Q: What does DFT-PBE give for Li2SrTa2O7 (I4/mmm) (+1.5% uniaxial strain along [001])?
A: The hole effective mass (harmonic mean over directions) is 1.645 m₀, the energy difference ΔE with respect to the unstrained lattice is 0.555 meV per atom and the axial stress under uniaxial loading (tensile positive) is 1.266 GPa.

Q: What does DFT-PBE give for GeSi5N8 (Pm) (-1.5% biaxial strain in the (001) plane)?
A: The hole effective mass (harmonic mean over directions) is 1.188 m₀ and the mean in-plane normal stress in the tension-positive convention is -6.771 GPa.

Task: estimate the DFT-PBE result for Y$_2$Al$_2$BN$_5$ (R3m) (in the Sc$_2$Al$_2$BN$_5$ lattice).
Answer: hole effective mass (harmonic mean over directions) 3.772 m₀

Q: What does DFT-PBEsol give for ordered Mg$_{0.6}$Zn$_{0.4}$S (I4/mmm) (remark: doubtful)?
A: The hole effective mass (harmonic mean over directions) is 0.638 m₀.

Q: What does DFT-PBEsol give for YInGa2Al2P6 (Cm)?
A: The hole effective mass (harmonic mean over directions) is 0.787 m₀.

Task: estimate the DFT-PBE result for titanium orthosilicate (Pmma) (+2.25% equibiaxial strain in (001), other strain components zero) (remark: doubtful).
Answer: hole effective mass (harmonic mean over directions) 1.373 m₀

Task: estimate the optB88-vdW result for paraelectric LiNbO3 (R-3c) (+3% uniaxial strain along [1-100]) (remark: doubtful).
Answer: hole effective mass (harmonic mean over directions) 1.918 m₀

Q: What does RPBE give for CdHgBeTe$_3$ (P3m1) (+1.5% strain along [1$\bar{1}$00], no Poisson relaxation)?
A: The hole effective mass (harmonic mean over directions) is 0.159 m₀.

Q: What does DFT-PBE give for Ge$_2$ZrTiO$_6$ (P4mm)?
A: The hole effective mass (harmonic mean over directions) is 0.625 m₀.

Task: estimate the DFT (r2SCAN) result for Sr$_3$Zr$_2$HfO$_9$ (P4/mmm) (remark: doubtful).
Answer: hole effective mass (harmonic mean over directions) 1.266 m₀

Task: estimate the DFT-PBE result for ordered Mg$_{0.5}$Zn$_{0.5}$O (Cm) (+4.5% strain along [001], no Poisson relaxation).
Answer: hole effective mass (harmonic mean over directions) 0.877 m₀, energy difference ΔE with respect to the unstrained lattice 13.32 meV per atom and axial stress under uniaxial loading (tensile positive) 7.625 GPa

Task: estimate the DFT (r2SCAN) result for Ga2InAlO6 (R3) (remark: doubtful).
Answer: hole effective mass (harmonic mean over directions) 1.540 m₀

Task: estimate the DFT-PBEsol result for ordered K$_{0.5}$Na$_{0.5}$Cl (P$\bar{3}$m1) ((0001) in-plane biaxial strain of -0.75%).
Answer: hole effective mass (harmonic mean over directions) 1.449 m₀

Task: estimate the rev-vdW-DF2 result for ordered W$_{0.25}$Mo$_{0.75}$Te$_2$ (Imm2) (pressurized to 1.5 GPa).
Answer: hole effective mass (harmonic mean over directions) 1.470 m₀

Task: estimate the DFT (LDA) result for pyrochlore lanthanum zirconium oxide (remark: doubtful).
Answer: hole effective mass (harmonic mean over directions) 0.801 m₀

Q: What does WC give for K4Br3Cl (Im-3m)?
A: The hole effective mass (harmonic mean over directions) is 1.026 m₀.